{"compound": "tetragonal ordered ZnS0.4Te0.6", "space_group": "I-4m2", "system": "(100) surface, 6.2-Å-thick slab", "method": "HSE12s", "remark": "doubtful: the cells may differ in a second way, such as a distortion that only some of them made, so their differences needn't come from the stated change", "calculated electronic band gap [eV]": 2.31}
{"compound": "Al8 Ru1", "system": "(100)-oriented film, t_film ≈ 13 Å, surface ∥ parent {110}_cubic", "method": "N12", "mean density of states in a window of roughly ±0.2 eV centred on E_F [states/eV per atom]": 0.411}
{"compound": "monoclinic Al1 Ga1 N1 P1", "space_group": "Cm", "system": "tellurium replacing phosphorus (Te_P) (site 2 of 3), 1 in every 9 substituted", "method": "r2SCAN", "substitutional energy [eV]": 2.40}
{"compound": "Fe4 Ni1", "system": "(10-11)-oriented film, ~8 Å slab cut parallel to {733} of the cubic parent structure, with Ru occupying the outermost Fe sites", "method": "r2SCAN", "mean density of states in a window of roughly ±0.2 eV centred on E_F [states/eV per atom]": 0.850, "spin polarization near E_F [%]": -49.06, "largest on-site spin moment [Bohr magnetons]": 3.097}